Simulation summary

NaSbS₂ (Pm, no. 6) by r2SCAN meta-GGA -> average electron effective mass 0.16 m0
SrCaSi (Pnma, no. 62) by r2SCAN+rVV10 -> mass density 2.88 g cm⁻³, E_hull (compound itself excluded from the hull) -19 meV per atom, atomisation energy per atom 3.55 eV atom⁻¹
Mg2PCl (Pmc21) by r2SCAN meta-GGA -> mass density 1.95 g cm⁻³, atomisation energy per atom 3.17 eV atom⁻¹
AgVO3 (R3c) by r2SCAN+rVV10 -> E_f -1.8 eV atom⁻¹
Rh₅Sn₇ (I4mm, no. 107) by r2SCAN meta-GGA -> mass density 9.46 g cm⁻³, E_hull (compound itself excluded from the hull) -6 meV per atom, atomisation energy per atom 4.62 eV atom⁻¹, electronic DOS g(EF) 0.35 per eV per atom
LiAu₂I₃ (Fmmm, no. 69) by r2SCAN+rVV10 -> mass density 6.85 g cm⁻³, E_hull (compound itself excluded from the hull) 74 meV per atom, atomisation energy per atom 2.68 eV atom⁻¹
CuAuSn2 (P-3m1) by r2SCAN meta-GGA -> phonon-limited resistivity along the most conductive direction at 300 K 7.25 μΩ·cm, electrical resistivity anisotropy ratio (max/min) 1.45, phonon-limited resistivity at 77 K from the Ziman formula (r2SCAN) 1.71 μΩ·cm, phonon-limited (1/ρ)(dρ/dT) at T = 300 K from r2SCAN 0.343 % per K, τ_Drude (300 K, r2SCAN) 10.0 fs, Drude plasma frequency calculated with r2SCAN 7.80 eV
half-Heusler YNiBi by r2SCAN with spin-orbit coupling -> valley splitting energy at the top of the valence band with the r2SCAN meta-GGA 0.000 meV